AgCoSn (I4/mmm) | PET-OMat-S (machine-learned potential) | frequency of the lowest Γ-point optical mode (negative values denote imaginary frequencies): 62.57 1/cm